formula; symmetry; case; functional; remark; EA [eV]
(110)-oriented cubic K₂LaO₆At surface; Fm3̄m; 6.1 Å thick film; HSE06; -; 3.78
Ga3Al2P4Sb; R3m; (11-20) surface, 3.9 Å film; r²SCAN+SOC; -; 3.63
(112̄0)-oriented rhombohedral LiErS₂ surface; R3̄m; 3.9 Å thick film; PBEsol; -; 5.09
(100)-oriented orthorhombic FrAuSe surface; Cmcm; 14.6 Å thick film; r2SCAN; -; 2.22
monoclinic V₂CdBr₆; C2/m; atomically thin sheet, 2-layer slab; r²SCAN+D3(BJ)-ATM; not the ground state; 3.27
(010)-oriented orthorhombic In₂SnMoO₈ surface; Cmmm; 10.4 Å thick film; HSE06; -; 5.66
ZrTi₂Sn₂S₁₀; -; atomically thin sheet; N12; -; 5.67
CaAg2Se2; P-3m1; (11-20) surface, 4.3 Å film; PBEsol; -; 3.55
(100)-oriented monoclinic KLiZnO₂ surface; C2/m; 9.3 Å thick film; OFR2; -; 1.15
(112̄0)-oriented rhombohedral GeSi₆C surface; R3m; 3.7 Å thick film; MS-PBEl; -; 4.35
Sn₂GeS₃; -; atomically thin sheet; PBEsol; -; 3.22
(110)-oriented orthorhombic ordered Mg₀.₅Cd₀.₅Te surface; Pmc2₁; 4.0 Å thick film; HSE12s; -; 2.96
Mg3Hf2TiN6; C2/m; (100) surface, 19.8 Å film; r²SCAN+D3(BJ)+SOC; -; 2.81
MgLa2P2; P4/mbm; (101) surface, 10.6 Å film; HSE12s; -; 3.02
(010)-oriented monoclinic In₂AlAs₂Sb surface; Cm; 8.6 Å thick film; TASK; -; 3.23
PdTeI2; P21/m; sheet, 1 layer; HSE06+D3(BJ); -; 5.41